DFT results

[SevenNet-l3i5 (machine-learned potential)] Au6Ag (space group P4/mmm): E_form = 0.04 eV/atom
[HSE06] AuCu2Al (space group Pmmm) (remark: doubtful: it includes the strain energy of another functional's geometry): E_form = -0.20 eV/atom
[PET-OMat-S (machine-learned potential)] LiRhTe2 (space group P-3m1): E_form = -0.62 eV/atom
[rVV10] ReNiPdSe6 (space group P312): E_form = -0.12 eV/atom